{"compound": "Sr2Ni3AuSb4", "space_group": "C222, orthorhombic", "system": "Si_Sb center (site 1 of 3), substituted fraction x = 1/12", "method": "DFT (r2SCAN)", "a [Å]": 6.402, "b lattice parameter [Å]": 6.411, "cell parameter along the c axis [Å]": 10.39, "average nearest-neighbor distance at the 4-coordinate dopant site [Å]": 2.385, "change in average atomic volume [%]": -1.925}
{"compound": "CdInGaO4", "space_group": "Cm", "system": "Ag substituting for Cd, 1 in 4", "method": "hybrid DFT (HSE06)", "a [Å]": 10.89, "b lattice parameter [Å]": 6.120, "cell parameter along the c axis [Å]": 6.328, "average nearest-neighbor distance at the 6-coordinate dopant site [Å]": 2.265, "change in average atomic volume [%]": -0.442}
{"compound": "Mg2Rh2Zn", "space_group": "P4/mbm, tetragonal", "method": "DFT (r2SCAN)", "a [Å]": 6.488, "cell parameter along the c axis [Å]": 3.809, "crystallographic density Dx [g cm⁻³]": 6.625, "nearest-neighbor distance averaged over all atoms [Å]": 2.545, "closest atom–atom distance [Å]": 2.498}
{"compound": "Ta2W2Se7Te", "space_group": "Pm, monoclinic", "method": "r2SCAN+rVV10", "a [Å]": 5.907, "b lattice parameter [Å]": 3.408, "cell parameter along the c axis [Å]": 13.14}